Simulation summary

We ran r2SCAN on HSE06 geometries on La on Zr's site next to Nb on Zr's site in monoclinic ZrO2 [P21/c] (charge -1, spin 1/2, about C1 symmetry, nucleus: O with 1 Nb at 2.04 Å and 2 Zr at 2.10 to 2.14 Å, 2.04 Å from the atom with the most spin) (remark: in a test radical the isotropic part was over 25% off the all-electron value) and found that its ¹⁷O isotropic hyperfine coupling constant is -0.42 MHz and its axial component of the ¹⁷O hyperfine tensor, (A∥ − A_iso)/2 is -3.35 MHz.
We ran r2SCAN on HSE06 geometries on Nb on Hf's site next to interstitial H in monoclinic HfO2 [P21/c] (charge -1, spin 1/2, about C1 symmetry, nucleus: O with 3 Hf at 2.08 to 2.22 Å, 1 H at 2.14 Å and 1 Nb at 2.18 Å, 2.18 Å from the atom with the most spin) (remark: in a test radical the isotropic part was over 25% off the all-electron value) and found that its ¹⁷O isotropic hyperfine coupling constant is 0.84 MHz and its axial component of the ¹⁷O hyperfine tensor, (A∥ − A_iso)/2 is -2.99 MHz.
When the H–Ca complex (H(i)–Ca(Al)) in α-alumina (charge +1, spin 1/2, about C1 symmetry, nucleus: O with 3 Al at 1.85 to 1.94 Å, 1 Ca at 2.08 Å and 1 O at 2.10 Å, 2.1 Å from the atom with the most spin) is calculated with DD-PBE0 on HSE06 geometries, the ¹⁷O isotropic hyperfine coupling constant is -86.6 MHz, the axial component of the ¹⁷O hyperfine tensor, (A∥ − A_iso)/2 is -63.6 MHz, the e²qQ/h for ¹⁷O is -5.63 MHz and the site spin magnetisation (Voronoi-cell integration) is 0.373 electrons.